Simulation summary

According to r2SCAN, a pair of substitutional Si and Cl atoms on the Cu sublattice of Cu (space group Fm3̄m, No. 225) (108-site supercell, 3.75 Å apart, on lattice sites 3.57 Å apart, sharing 4 host neighbours) has a change in the relaxation volume on pairing of -0.1 Å³, a largest displacement of a host atom of 0.11 Å, a Bader charge of Si of 0.07 e, a shortest Si-Cu distance of 2.51 Å, a displacement of Si off the lattice site of 0.01 Å and a Bader charge of Cl of -0.61 e.